DFT results

diffusion of Ge along the fcc Cu Σ5 (210)[001] symmetric tilt GB by r2SCAN (remark: this method missed its lab check) -> segregation energy from its most stable site in bulk Cu (negative if bound) -0.42 eV
S diffusion along the coincidence interface of Cu(111) with β-Si3N4(0001), matched at 9:1 surface cells, rotated by 0°, Si3N4 strained by -0.3% and -0.3% by r2SCAN (remark: this method missed its lab check; an idealized interface) -> segregation energy from its most stable site in bulk Cu (negative if bound) -0.95 eV